Q: What does TASK give for Zr2Al (space group I4/mcm, tetragonal) (remark: not checked against measurements)?
A: The Fermi surface area summed over both spins is 22.3 Å⁻², the mean Fermi velocity is 4.16 ×10⁵ m/s and the density of states at the Fermi level is 0.783 states/(eV atom).

Task: estimate the TASK result for β-LiAl (space group Fd-3m, cubic) (remark: not checked against measurements).
Answer: Fermi surface area summed over both spins 2.76 Å⁻², mean Fermi velocity 4.48 ×10⁵ m/s and density of states at the Fermi level 0.0819 states/(eV atom)

Q: What does r²SCAN give for ordered PtCd0.5Zn0.5 (space group P4/mmm, tetragonal) (remark: not checked against measurements)?
A: The Fermi surface area summed over both spins is 26.3 Å⁻², the mean Fermi velocity is 12.2 ×10⁵ m/s and the density of states at the Fermi level is 0.229 states/(eV atom).

Q: What does HSE give for CaPd2P2 (space group I4/mmm, tetragonal) (remark: not checked against measurements)?
A: The Fermi surface area summed over both spins is 22.9 Å⁻², the mean Fermi velocity is 8.16 ×10⁵ m/s and the density of states at the Fermi level is 0.294 states/(eV atom).

Task: estimate the GGA-PBEsol result for fluorite-type CoSi2 (space group Fm-3m, cubic) (remark: not checked against measurements).
Answer: Fermi surface area summed over both spins 33.2 Å⁻², mean Fermi velocity 7.87 ×10⁵ m/s and density of states at the Fermi level 0.338 states/(eV atom)

Q: What does r2SCAN + SOC give for B20 PdAl (remark: not checked against measurements)?
A: The Fermi surface area summed over both spins is 16.4 Å⁻², the mean Fermi velocity is 6.61 ×10⁵ m/s and the density of states at the Fermi level is 0.245 states/(eV atom).

Q: What does GGA-PBEsol give for fluorite-type NiSi2 (remark: not checked against measurements)?
A: The Fermi surface area summed over both spins is 23.7 Å⁻², the mean Fermi velocity is 8.04 ×10⁵ m/s and the density of states at the Fermi level is 0.289 states/(eV atom).

Q: What does r²SCAN give for Ta2N (space group P-3m1, trigonal) (remark: not checked against measurements)?
A: The Fermi surface area summed over both spins is 31.6 Å⁻², the mean Fermi velocity is 7.94 ×10⁵ m/s and the density of states at the Fermi level is 0.374 states/(eV atom).

Q: What does LAK give for YMgCu4 (space group F-43m) (remark: not checked against measurements)?
A: The Fermi surface area summed over both spins is 23.0 Å⁻², the mean Fermi velocity is 5.77 ×10⁵ m/s and the density of states at the Fermi level is 0.400 states/(eV atom).

Task: estimate the LAK result for L12 Ni3Si (remark: not checked against measurements).
Answer: Fermi surface area summed over both spins 14.0 Å⁻², mean Fermi velocity 1.93 ×10⁵ m/s and density of states at the Fermi level 0.588 states/(eV atom)

Q: What does GGA-PBEsol give for ScRuSi (space group Pnma) (remark: not checked against measurements)?
A: The Fermi surface area summed over both spins is 22.7 Å⁻², the mean Fermi velocity is 2.82 ×10⁵ m/s and the density of states at the Fermi level is 0.872 states/(eV atom).

Q: What does HSE give for LuNiC2 (space group Amm2, orthorhombic) (remark: not checked against measurements; the lattice has imaginary phonons at 295 K in one or more functionals)?
A: The Fermi surface area summed over both spins is 14.1 Å⁻², the mean Fermi velocity is 6.68 ×10⁵ m/s and the density of states at the Fermi level is 0.152 states/(eV atom).

Q: What does GGA-PBEsol give for cubic Laves phase TiCr2 (remark: not checked against measurements)?
A: The Fermi surface area summed over both spins is 25.4 Å⁻², the mean Fermi velocity is 4.46 ×10⁵ m/s and the density of states at the Fermi level is 0.524 states/(eV atom).

Q: What does r²SCAN give for D022 HfGa3 (space group I4/mmm, tetragonal) (remark: not checked against measurements)?
A: The Fermi surface area summed over both spins is 20.3 Å⁻², the mean Fermi velocity is 9.46 ×10⁵ m/s and the density of states at the Fermi level is 0.237 states/(eV atom).

Q: What does r²SCAN give for L12 TiRh3 (remark: not checked against measurements)?
A: The Fermi surface area summed over both spins is 43.0 Å⁻², the mean Fermi velocity is 5.57 ×10⁵ m/s and the density of states at the Fermi level is 0.817 states/(eV atom).

Q: What does r²SCAN give for tetragonal W5Si3 (remark: not checked against measurements)?
A: The Fermi surface area summed over both spins is 19.5 Å⁻², the mean Fermi velocity is 4.32 ×10⁵ m/s and the density of states at the Fermi level is 0.449 states/(eV atom).